Formula	Symmetry	Theory	Result
Ga3Au2Ca2	C2/m, no. 12	r2SCAN	spectral width of the hyperbolic regime 0.00 eV; average interband ε₂ between 800 and 2500 nm 45
TiCr2MnO6	R3, no. 146	r2SCAN with spin–orbit coupling	magneto-crystalline anisotropy energy density K_MCA -0.022 MJ/m³; E_MCA -0.0047 meV per magnetic atom; spin magnetization 0.11 T
SnAg2SrS4	I222, no. 23	r2SCAN with spin–orbit coupling	spin splitting of the valence band 0.00 meV; magnitude of the conduction-band spin splitting 0.00 meV
ZrCu2Tl2S4	C2/m, no. 12	r2SCAN	hull distance 3 meV atom⁻¹; cohesive energy 4.18 eV/atom; crystal density 6.56 g/cm3; formation energy with SOC -0.870 eV/atom
PtCoMoV	Pmmm, no. 47	r2SCAN	number of electrons in occupied 5d states per Pt atom 8.8; occupied Pt 5d band centre relative to EF -4.55 eV
Nb2O5	P1, no. 1	r2SCAN	elastic stiffness constant C11 276 GPa; elastic stiffness constant C12 114 GPa; elastic stiffness constant C13 90.9 GPa; elastic stiffness constant C22 316 GPa; elastic stiffness constant C23 49.8 GPa; elastic stiffness constant C33 318 GPa
L10 martensite GaFeNi2	-	r2SCAN	normalized volume derivative of the magnetic moment, (V/M)(dM/dV) 1.03; K 178 GPa
Sr3Al	Cmcm	r2SCAN	formation energy per atom -0.08 eV/atom
In2BaAs2	R-3m, no. 166	r2SCAN+rVV10	solar absorptance of an opaque sample 62 %; light transmittance τv of a 10 nm layer 32 %; spectral width of the hyperbolic regime 0.00 eV; average interband ε₂ between 800 and 2500 nm 1.9
Al21Rh4	Cmce, no. 64	r2SCAN	dNN(Rh–Al) 2.42 Å
SrAgIn2Sn	I4mm	r2SCAN	volume per atom 27.1 A^3/atom
C8H8O4F2	P-1, no. 2	r2SCAN+rVV10	electron effective mass mn* (density of states) 3.2 m_0; effective density of states for electrons at T = 300 K 1.4e+20 cm^-3; E_CB2 − E_CB1 2.12 eV; mh* 3.6 m_0; valence-band density-of-states effective mass 6.5 m_0; effective DOS Nv (T = 300 K) 4.2e+20 cm^-3
V2Zn2O7	P-1, no. 2	GW (G0W0 from r2SCAN)	computed minimum direct band gap 4.14 eV; quasiparticle weight at the valence band maximum 0.74; renormalisation factor Z at the conduction-band minimum 0.72; computed fundamental gap including spin–orbit effects 3.99 eV; computed Eg^dir (with SOC) 4.14 eV
AuAt	C2/m, no. 12	r2SCAN+rVV10 shifted to the HSE06 gap	RI at 589 nm (15° from the c axis) 3.00; refractive index for 589 nm light polarised at an angle of 24° to the a-axis 3.24; refractive index at 589 nm for light polarized along b 3.48
Ag5CeRa2S6	C2/m, no. 12	HSE06	computed minimum direct band gap 2.37 eV
NaFe2Mo2O8(OH)·H2O	Cm	r2SCAN+U	energy offset ΔE to the next same-spin valence band 1.13 eV